When the (11-20) surface plane of C3W2Zr2 (R-3m) (film thickness 7.8 Å) is calculated with r2SCAN, the average nearest-neighbor distance is 2.125 angstrom and the film thickness measured between the outermost atomic centers is 6.587 angstrom.